Simulation summary

LDA (VWN) gives Ta2WGe2 [P4/mbm] (-3% biaxial strain in the (001) plane) a density of electronic states g(E) within roughly 0.2 eV on either side of the Fermi level of 0.560 states/eV per atom. GGA-PBEsol gives Sc3HfCd4 [P4/mmm] (constrained to the Sc3HfZn4 lattice) (remark: doubtful: the average over energy may be far from the value at the Fermi level itself, and can even change the other way) a density of electronic states g(E) within roughly 0.2 eV on either side of the Fermi level of 1.094 states/eV per atom. r2SCAN meta-GGA predicts that CrRh5 [P4/mmm] (ε_[100] = -2.4%, uniaxial) has a density of electronic states g(E) within roughly 0.2 eV on either side of the Fermi level of 1.081 states/eV per atom, an E_strained − E_unstrained of 11.75 meV per atom and a longitudinal stress in uniaxial tension (+) or compression (−) of -12.02 GPa. PBEsol+SOC predicts that YMnSb2 [P4/nmm] has a density of electronic states g(E) within roughly 0.2 eV on either side of the Fermi level of 0.864 states/eV per atom, a highest spin magnetic moment among all atomic sites of 3.121 μ_B and a maximum magnitude of the site-projected orbital moment of 0.054 μ_B. LAK predicts that ScPt5As [P4/mmm] (on the lattice of YPt5As) has a density of electronic states g(E) within roughly 0.2 eV on either side of the Fermi level of 0.244 states/eV per atom. r2SCAN meta-GGA predicts that ε-Cu3Sn [Pmmn] has a density of electronic states g(E) within roughly 0.2 eV on either side of the Fermi level of 0.257 states/eV per atom. N12 predicts that CaMgCo4 [F-43m] (ε_[001] = +1.5%, uniaxial) has a density of electronic states g(E) within roughly 0.2 eV on either side of the Fermi level of 1.371 states/eV per atom, a DOS spin polarization near E_F of -67.85 % and a highest spin magnetic moment among all atomic sites of 1.373 μ_B. MS2 gives V2Fe [P-3m1] a density of electronic states g(E) within roughly 0.2 eV on either side of the Fermi level of 0.406 states/eV per atom. GGA-PBEsol gives NbAl4 [I4/m] a density of electronic states g(E) within roughly 0.2 eV on either side of the Fermi level of 0.554 states/eV per atom. TM predicts that Mg2RuAl [P63/mmc] has a density of electronic states g(E) within roughly 0.2 eV on either side of the Fermi level of 0.495 states/eV per atom. TASK predicts that ReCl6 [P-31m] (+2% biaxial strain in the (0001) plane, other dimensions held) has a density of electronic states g(E) within roughly 0.2 eV on either side of the Fermi level of 0.530 states/eV per atom, a DOS spin polarization near E_F of 100 % and a highest spin magnetic moment among all atomic sites of 1.124 μ_B. r2SCAN meta-GGA predicts that InAl3Sb4 [Fmmm] has a density of electronic states g(E) within roughly 0.2 eV on either side of the Fermi level of 0.551 states/eV per atom. GGA-PBEsol predicts that CoPt2 [I4/mmm] (+1% equibiaxial strain in (001)) has a density of electronic states g(E) within roughly 0.2 eV on either side of the Fermi level of 0.945 states/eV per atom, a Fermi-surface average of v_F of 4.253 10⁵ m/s, a DOS spin polarization near E_F of -47.84 %, a highest spin magnetic moment among all atomic sites of 1.946 μ_B and a mean in-plane stress σ_∥ (positive = tensile) of 3.753 GPa. r2SCAN meta-GGA gives Zr3Pd2NiAl3 [P-62m] (ε_[11-20] = +0.5%, uniaxial) a density of electronic states g(E) within roughly 0.2 eV on either side of the Fermi level of 0.391 states/eV per atom, an E_strained − E_unstrained of 0.138 meV per atom and a longitudinal stress in uniaxial tension (+) or compression (−) of 0.724 GPa. SCAN predicts that monteponite (CdO) (ε_[001] = -1.5%, uniaxial) has a density of electronic states g(E) within roughly 0.2 eV on either side of the Fermi level of 0.068 states/eV per atom, an E_strained − E_unstrained of 1.787 meV per atom and a longitudinal stress in uniaxial tension (+) or compression (−) of -2.674 GPa. GGA-PBEsol predicts that CrMn2Pd [Fm-3m] (constrained to the CrMn2Ni lattice) (remark: doubtful) has a density of electronic states g(E) within roughly 0.2 eV on either side of the Fermi level of 1.106 states/eV per atom, a Fermi-surface average of v_F of 2.352 10⁵ m/s, a DOS spin polarization near E_F of -40.78 %, a second-order elastic constant C11 of 277.7 GPa, a second-order elastic constant C12 of 296.5 GPa and a second-order elastic constant C44 of 124.1 GPa. GGA-PBEsol gives Ga4NAs3 [Cm] (sheared by +1.5% between the [010] and [100] axes) a density of electronic states g(E) within roughly 0.2 eV on either side of the Fermi level of 0.061 states/eV per atom, an E_strained − E_unstrained of 0.548 meV per atom and a τ of 0.567 GPa. GGA-PBEsol gives CsCuAs [C2/m] (-1.5% equibiaxial strain in (100)) a density of electronic states g(E) within roughly 0.2 eV on either side of the Fermi level of 0.677 states/eV per atom. MS0 predicts that Cs2NaVI6 [P-3m1] (sheared by +3% between the [1-100] and [0001] axes) (remark: doubtful: the average over energy may be far from the value at the Fermi level itself, and can even change the other way) has a density of electronic states g(E) within roughly 0.2 eV on either side of the Fermi level of 0.527 states/eV per atom. r2SCAN meta-GGA predicts that Nb6FeBi2 [P-62m] has a density of electronic states g(E) within roughly 0.2 eV on either side of the Fermi level of 0.727 states/eV per atom. DFT-LDA predicts that FeRh2Ge [Fm-3m] (constrained to the FeCo2Ge lattice) has a density of electronic states g(E) within roughly 0.2 eV on either side of the Fermi level of 1.203 states/eV per atom, a Fermi-surface average of v_F of 2.001 10⁵ m/s, a DOS spin polarization near E_F of -81.88 % and a highest spin magnetic moment among all atomic sites of 2.449 μ_B. r2SCAN meta-GGA predicts that La3Mg4Lu [P4/mmm] (+0.75% equibiaxial strain in (001)) has a density of electronic states g(E) within roughly 0.2 eV on either side of the Fermi level of 1.070 states/eV per atom, an E_strained − E_unstrained of 0.548 meV per atom and a mean in-plane stress σ_∥ (positive = tensile) of 0.313 GPa. r²SCAN+D3(BJ)-ATM predicts that Pt2PdSe6 [P-31m] has a density of electronic states g(E) within roughly 0.2 eV on either side of the Fermi level of 0.237 states/eV per atom. r2SCAN meta-GGA gives Sn2GeSiN4 [I-4] (constrained to the Zn2GeSiN4 lattice) a density of electronic states g(E) within roughly 0.2 eV on either side of the Fermi level of 0.258 states/eV per atom.